DFT results

Calculations on the Al-N pair (Al_Si–N_O) in alpha-quartz SiO2 (No. 154) (charge +1, spin 1/2, about C1 symmetry, nucleus: N with 1 O at 1.34 Å, 1 Si at 1.82 Å and 1 Al at 1.92 Å, part of the defect and with the most spin) with DD-PBE0 on HSE06 geometries yield an isotropic ¹⁴N hyperfine coupling a of 44.2 MHz, an axial ¹⁴N hyperfine coupling b (A∥ = a + 2b) of 37.1 MHz and a net spin on the atom (in its Voronoi cell) of 0.701 electrons.
With r2SCAN, we obtain for an O atom (bonded to 1 In, 1 Ga and 1 Zn; 3.01 Å from the defect) at interstitial H (charge -1; as H on metal; nearest metals Ga at 1.6 Å, In at 2.7 Å, Ga at 2.7 Å, Ga at 2.9 Å and Zn at 2.9 Å) in low-density amorphous InGaZnO4 (5.24 g/cm³) (remark: such values missed their lab check; a learned potential made the glass; usually not the lowest form at this charge) a quadrupole coupling C_Q of ¹⁷O of 5.02 MHz and a field-gradient asymmetry η of 0.67.